Simulation summary

r2SCAN meta-GGA run on Co6OsAl [No. 187] finished: E_form = 0.06 eV per atom